{"formula": "crystalline NbC on amorphous Al2O3 with 7 O/nm² between them", "xc": "r2SCAN", "remark": "a learned potential made the glass; this method failed its lab check", "metal gate effective work function [eV]": 4.539}
{"formula": "ZrH/3C-SiC(110) stack", "xc": "r2SCAN", "interfacial energy [J/m2]": 1.70}
{"formula": "CuAl2 on InAs(001)", "xc": "r²SCAN with HSE06 band edges", "remark": "this method failed its lab check", "electron barrier height [eV]": -0.69, "hole barrier height [eV]": 0.93}
{"formula": "β-Al0.5In0.5GaO3/β-Al0.75In0.25GaO3 on β-Al0.75In0.25GaO3(001)", "xc": "a dielectric-dependent hybrid + spin-orbit coupling", "CBO (β-Al0.75In0.25GaO3 − β-Al0.5In0.5GaO3) [eV]": 0.483, "theoretical E_g(β-Al0.5In0.5GaO3) [eV]": 4.816, "theoretical E_g(β-Al0.75In0.25GaO3) [eV]": 5.496}
{"formula": "P-4m2 Si3Ge(112) [diamond structure (110)] on F-43m SiC(110)", "xc": "r²SCAN+rVV10 with HSE06 band edges", "VBO (Si3Ge − SiC) [eV]": 1.67, "CBO (Si3Ge − SiC) [eV]": 0.27}
{"formula": "VRh3 on SiGe(001)", "xc": "r²SCAN with HSE06 band edges", "remark": "this method failed its lab check", "electron barrier height [eV]": 0.78, "hole barrier height [eV]": 0.25}
{"formula": "Ir2Si/Si(111) stack, with segregated Sc", "xc": "r²SCAN with HSE06 band edges", "remark": "this method failed its lab check", "electron barrier height [eV]": 0.76, "hole barrier height [eV]": 0.36}
{"formula": "Fe(110)/BaF2(111)", "xc": "r²SCAN+rVV10", "film–substrate separation [angstrom]": 2.27}
{"formula": "LaRh3/AlN(10-10) stack", "xc": "r²SCAN with HSE06 band edges", "remark": "this method failed its lab check", "electron barrier height [eV]": 3.01, "hole barrier height [eV]": 2.59}
{"formula": "crystalline CuRu/amorphous Al2O3 interface, with 7 interfacial O atoms per nm²", "xc": "r²SCAN with HSE06 band edges", "remark": "a learned potential made the glass; doubtful", "hole barrier height [eV]": 2.171}
{"formula": "P-3m1 La2O3(0001) on P63/m Sr3GaN3(0001)", "xc": "r²SCAN+rVV10 with HSE06 band edges", "VBO (La2O3 − Sr3GaN3) [eV]": -1.79, "CBO (La2O3 − Sr3GaN3) [eV]": 2.06}
{"formula": "Cu on 4H-SiC(000-1)", "xc": "r2SCAN", "interfacial energy [J/m2]": 1.82}
{"formula": "crystalline TaWN2/amorphous HfSiO4 interface", "xc": "r2SCAN", "remark": "a learned potential made the glass; this method failed its lab check", "metal gate effective work function [eV]": 4.828}
{"formula": "KNbO3–LaAl0.25Sc0.75O3 heterointerface grown on K0.5Na0.5TaO3(001)", "xc": "a dielectric-dependent hybrid + spin-orbit coupling", "VBO (KNbO3 − LaAl0.25Sc0.75O3) [eV]": -0.015, "theoretical E_g(KNbO3) [eV]": 2.956, "theoretical E_g(LaAl0.25Sc0.75O3) [eV]": 6.293}
{"formula": "Cu3Au(111)/AlGaN2(010) [wurtzite (10-10)]", "xc": "r²SCAN+rVV10 with HSE06 band edges", "remark": "this method failed a lab check: a barrier's change between two metals on one substrate", "electron barrier height [eV]": 2.25, "hole barrier height [eV]": 2.14}
{"formula": "film of amorphous Al0.5Pr0.5O1.29N0.14 on 4H-SiC", "xc": "r2SCAN", "remark": "a learned potential made the glass", "dielectric film density [g/cc]": 5.043, "electronic contribution to the insulator's dielectric constant": 3.699}
{"formula": "Sc2Se3(001)/TlI(001)", "xc": "r²SCAN+rVV10", "ideal work of separation (W_sep) [J/m2]": 0.54, "closest atomic contact across the interface [angstrom]": 2.95, "interfacial dipole [eV]": 0.60}
{"formula": "S substituting for Ge at the Al(001)/Ge(001) interface", "case": "1.55×10¹⁴ cm⁻²", "xc": "HSE06", "remark": "another sort of site lies lower; the reference site may not be converged; an idealized interface; the same calculation in r2SCAN failed its lab check", "segregation energy from bulk Ge [eV]": -1.74}
{"formula": "Cc Cu2SiS3(010) on P-3m1 SrMg2As2(0001)", "xc": "r²SCAN+rVV10", "ideal work of separation (W_sep) [J/m2]": 0.87, "closest atomic contact across the interface [angstrom]": 2.37, "interfacial dipole [eV]": 1.95}
{"formula": "film of Cs2HgO2(001) on SnF4(001)", "xc": "r²SCAN+rVV10 with HSE06 band edges", "VBO (Cs2HgO2 − SnF4) [eV]": 4.78, "CBO (Cs2HgO2 − SnF4) [eV]": 2.65}
{"formula": "Zn0.4375Mg0.5625S0.875Se0.125–Ge heterointerface grown on Ge(110)", "xc": "HSE06 + spin-orbit coupling", "VBO (Zn0.4375Mg0.5625S0.875Se0.125 − Ge) [eV]": -2.601, "theoretical E_g(Zn0.4375Mg0.5625S0.875Se0.125) [eV]": 3.534, "theoretical E_g(Ge) [eV]": 0.716}
{"formula": "film of amorphous Y0.9Nb0.1O0.97N0.42 on GaN", "xc": "dielectric-dependent PBE0", "remark": "a learned potential made the glass", "theoretical band gap of the dielectric [eV]": 3.967}
{"formula": "In0.3125Al0.5625Ga0.125P/In0.4375Ga0.5625As0.9375P0.0625 on GaAs(110)", "xc": "HSE06 + spin-orbit coupling", "CBO (In0.4375Ga0.5625As0.9375P0.0625 − In0.3125Al0.5625Ga0.125P) [eV]": -0.365, "VBO (In0.3125Al0.5625Ga0.125P − In0.4375Ga0.5625As0.9375P0.0625) [eV]": -0.909, "theoretical E_g(In0.3125Al0.5625Ga0.125P) [eV]": 2.170, "theoretical E_g(In0.4375Ga0.5625As0.9375P0.0625) [eV]": 0.895}
{"formula": "R-3m PtCoO2(01-12) on R3m RbIO3(11-20)", "xc": "r²SCAN+rVV10", "remark": "this method failed a lab check: work of separation", "ideal work of separation (W_sep) [J/m2]": 1.14}
{"formula": "crystalline TaWC2 on amorphous Al2O3 with 7 O/nm² between them", "xc": "r2SCAN", "remark": "a learned potential made the glass; this method failed its lab check", "metal gate effective work function [eV]": 4.583}
{"formula": "film of amorphous Y0.6La0.4O1.5 on InAs", "xc": "r²SCAN with hybrid band edges", "remark": "a learned potential made the glass; this method failed its lab check", "CBO (Y0.6La0.4O1.5 − InAs) [eV]": 3.129, "VBO (InAs − Y0.6La0.4O1.5) [eV]": 1.969}
{"formula": "Ag(111)/corundum-structured Ga2O3(0001)", "xc": "r²SCAN+rVV10", "remark": "this method failed a lab check: a work of adhesion's change between two substrates", "separation work [J/m2]": 1.02, "interfacial work of adhesion (bounded above by 2γ of the metal) [J/m2]": 1.02, "θ_c [°]": 100}
{"formula": "ZrPtGe(001)/WSe2(0001)", "xc": "r²SCAN+rVV10", "remark": "this method failed a lab check: work of separation", "ideal work of separation (W_sep) [J/m2]": 0.74}
{"formula": "PbS(100)/hexagonal BN(0001)", "xc": "r²SCAN+rVV10", "ideal work of separation (W_sep) [J/m2]": 0.36, "closest atomic contact across the interface [angstrom]": 3.47, "interfacial dipole [eV]": 0.27}
{"formula": "PdCoO2(01-12)/HfSe3(001)", "xc": "r²SCAN+rVV10", "remark": "this method failed a lab check: work of separation", "ideal work of separation (W_sep) [J/m2]": 0.60}
{"formula": "Hf2Ga3/3C-SiC(100) stack", "xc": "r2SCAN", "interfacial energy [J/m2]": 2.17}
{"formula": "AlAs0.125P0.875–GaAs0.375P0.625 heterointerface grown on AlAs0.1875P0.8125(110)", "xc": "HSE06 + spin-orbit coupling", "CBO (GaAs0.375P0.625 − AlAs0.125P0.875) [eV]": 0.593, "VBO (AlAs0.125P0.875 − GaAs0.375P0.625) [eV]": -0.746, "theoretical E_g(AlAs0.125P0.875) [eV]": 2.165, "theoretical E_g(GaAs0.375P0.625) [eV]": 2.011}